Q: What does r2SCAN+rVV10 give for the (001) surface of RbKLiAlAs2 (C2/m)?
A: The semilocal electron affinity is -0.39 eV and the semilocal ionisation energy is 1.82 eV.

Task: estimate the r2SCAN result for CsAgPaAsSe<sub>2</sub> (Cmcm).
Answer: computed band gap 0.73 eV

Task: estimate the r2SCAN result for the Rb<sub>4</sub>La<sub>4</sub>Ta<sub>6</sub>ReSbO<sub>28</sub> (0 1 0) surface (Cm) (remark: perhaps lowered by a distortion).
Answer: surface energy 1.17 J/m2

Q: What does r2SCAN give for Zr<sub>19</sub>Te<sub>36</sub> (P-3m1)?
A: The net magnetic moment is 0.00 μB/atom.

Task: estimate the r2SCAN result for SrTi3Sb4 (Fmmm).
Answer: formation energy -0.74 eV/atom

Task: estimate the r2SCAN+rVV10 result for AcIrO<sub>3</sub> (Pnma).
Answer: formation energy -2.26 eV/atom

Task: estimate the r2SCAN result for the MgHfBi<sub>2</sub> (10-11) surface (P-3m1) (remark: on (10−11), next to Hf).
Answer: barrier to splitting gaseous NH3 in r2SCAN 0.24 eV, barrier to splitting adsorbed NH3 in r2SCAN 1.19 eV and transition-state energy for splitting NH3 in r2SCAN 0.24 eV

Task: estimate the r2SCAN result for the NbMo<sub>2</sub>Te<sub>5</sub>I (0 1 0) surface (Pmmn).
Answer: ionization energy 4.81 eV

Task: estimate the r2SCAN+rVV10 result for the Co<sub>2</sub>SnAs (0 1 1) surface (P2<sub>1</sub>/c).
Answer: surface energy 1.48 J/m2

Task: estimate the LAK result for NaSr<sub>13</sub>Ca<sub>27</sub>AlP<sub>28</sub> (P3) (no spin).
Answer: formation energy -1.28 eV/atom

Q: What does r2SCAN give for CsIr<sub>2</sub>Si<sub>2</sub> (I4/mmm)?
A: The formation energy is -0.50 eV/atom.

Task: estimate the r2SCAN+rVV10 result for the LiHf<sub>4</sub>Cu<sub>2</sub>Si<sub>4</sub>P<sub>2</sub>Se<sub>2</sub>Cl (0 0 1) surface (I4/mmm).
Answer: surface energy 0.23 J/m2

Task: estimate the r2SCAN result for Heusler ScPd2In (Fm-3m).
Answer: volume 17.4 Å³/atom

Q: What does r2SCAN give for the (001) surface of AgNb2O6 (P21/c) (on: anion)?
A: The adsorption energy of CH3 on an anion is -1.25 eV.

Q: What does r2SCAN+U give for CrTaO4 (I41md)?
A: The largest atomic moment is 2.44 μB, the magnetisation is 0.00 T and the lead of parallel spins over the best other order is -1 meV per magnetic atom.

Q: What does RPBE give for the Cu<sub>2</sub>Au<sub>9</sub>Be (0 0 1) surface (Cmcm)?
A: The adsorption energy of COOH by RPBE is -0.05 eV, the adsorption energy of HCOO by RPBE is -0.22 eV and the adsorption energy of COOH less that of HCOO by RPBE is 0.16 eV.

Task: estimate the r2SCAN+U result for Ba<sub>8</sub>Cu<sub>4</sub>(NO<sub>4</sub>)(AsO<sub>4</sub>)<sub>7</sub> (Pm).
Answer: shear modulus 22 GPa and Young's modulus 60 GPa

Q: What does r2SCAN give for VNi<sub>20</sub>Al<sub>2</sub>B<sub>6</sub> (Fm-3m)?
A: The computed band gap is 0.00 eV.

Task: estimate the r2SCAN+rVV10 result for the Fe<sub>2</sub>Ti<sub>2</sub>TeSe (2 0 1) surface (P-4m2) (no spin) (remark: may be polar).
Answer: surface energy 1.91 J/m2

Task: estimate the r2SCAN result for KAcONH (R3m).
Answer: volume 17.4 Å³/atom

Q: What does r2SCAN+rVV10 give for BaO2 (Pa-3)?
A: The net magnetic moment is 0.00 μB/atom.

Q: What does r2SCAN give for chalcopyrite copper gallium telluride?
A: The net magnetic moment is 0.00 μB/atom.

Task: estimate the r2SCAN result for Zr<sub>5</sub>Cd<sub>4</sub>SnB<sub>8</sub> (P3m1).
Answer: net magnetic moment 0.00 μB/atom

Task: estimate the r2SCAN result for CsRb5BaBi4Zr4O18 (P2/m) (remark: with most of the surface rearranged).
Answer: elongation of the equilibrium shape 1.29, flatness of the equilibrium shape 2.37, share of the equilibrium shape on its main form of face 34 %, mean surface energy of the equilibrium shape 0.46 J/m² and formation energy of a 5 nm particle -2.251 eV per atom